Calculated properties

PBEsol ΔSCF on HSE06 geometries run on m-HfO2(001) on a-SiO2, O atom (bonded to 1 Si at 1.62 Å and 2 Hf at 2.08 to 2.52 Å; 2.8 Å from the defect's centre; 0.2 Å into the monoclinic HfO2 from the interface) at an O vacancy (charge -1; spin moment 1 μB; 0.6 Å into the amorphous SiO2 from the interface) in a stack (remark: atoms' shifts narrowly missed their lab check; one small model of the interface; the mean of any spin-split line) finished: core-level O 1s binding-energy shift (relative to the same atom without the defect) = -0.43 eV
DD-PBE0 on HSE06 geometries run on 4H-SiC (P63mc), B on C's site next to Ge on Si's site, 4H polytype, charge +1, spin 1, on the hexagonal site of Si and the quasi-cubic site of C, about C1 symmetry (remark: such values missed their lab check; the ground state is unsure; not corrected for spin contamination; values under 150 MHz may be the supercell's) finished: zero-field splitting D (spin-spin part only) = 2544 MHz, size of the zero-field splitting E (spin-spin part only) = 24 MHz
r²SCAN+rVV10//rev-vdW-DF2 run on Si3H8(ads) → SiH3SiHSiH3(ads) + H(ads) on NbSi2(10-12) (Si termination, I precoverage 5.2 nm⁻²), 1.53 nm² cell (remark: the same calculation in rev-vdW-DF2 missed its lab check on clean surfaces' barriers; the layer rearranges into a higher form than its reference, and a lower one may exist; any barrier to entering the layer is left out) finished: energy of the transition state relative to the gas-phase reactant = -0.16 eV
PBEsol run on polar orthorhombic (Pca21) HfO2 with Y on 6.25% of the cation sites and compensating vacancies on 1.56% of the O sites, (111) film at 0% biaxial strain, one quasi-random Hf30Y2O63 cell, uniform polarization reversal through the tetragonal structure (remark: not checked against measurements) finished: switching barrier = 63.8 meV per formula unit, energy of the reversed state relative to the start, with the dopants left in place = 15.8 meV per formula unit, spontaneous polarization (half the charge switched along c) = 49.6 μC/cm²